Crystal; Functional; q at EF = E_VBM + Eg/2 [e]; Most positive thermodynamically stable charge [e]; q_min (stable charge states) [e]
Se_W defect in a free-standing 2H-WSe2 monolayer; dielectric-dependent range-separated hybrid r2SCAN; 0.00; 1; -1